DFT results

antiperovskite Co3InN / DFT-PBEsol / magnetic moment: 0.52 μB per atom
CoFe3 (010) surface (space group No. 65), 5.9 Å film / DFT-PBE / magnetic moment: 2.40 μB per atom
iron monoantimonide (space group No. 194) / DFT-PBEsol / magnetic moment: 0.73 μB per atom
FeMnNi2 (space group No. 123) / DFT-PBE / magnetic moment: 1.88 μB per atom
Co (space group Fm-3m), (111) surface, 18.0 Å film / WC / magnetic moment: 1.64 μB per atom
Cu2SeSO8 (space group Amm2) / DFT-PBEsol / magnetic moment: 0.17 μB per atom
Co2MnP2W (space group No. 31) / DFT-PBEsol / magnetic moment: 0.52 μB per atom
scandium nitride, (001) thin film, about 14 Å thick, with Ti for the outermost Sc / DFT-PBEsol / magnetic moment: 0.00 μB per atom
CrPtTe2 (11-20) surface (space group No. 164), 4.2 Å film / WC / magnetic moment: 0.61 μB per atom
bcc iron (001) surface (space group No. 229), 7.1 Å film / DFT (LDA) / magnetic moment: 2.55 μB per atom
monoclinic Cr3Se4 (110) surface, 7.0 Å film / DFT-PBE / magnetic moment: 1.43 μB per atom
Br6FeNi2 (space group No. 12), two-dimensional crystal, 2 layers / DFT-PBEsol / magnetic moment: 0.89 μB per atom